First-principles data

At the r²SCAN+rVV10 level, TaNi2Se3 in No. 11 shows an enthalpy of formation of -0.60 eV per atom.